Formula & Symmetry & Method & Density of states within about 0.2 eV of the Fermi energy [states/eV per atom] \\
\hline
Mo$_{2}$V$_{3}$Hf$_{2}$ & R-3m, rhombohedral & r2SCAN+SOC & 1.307 \\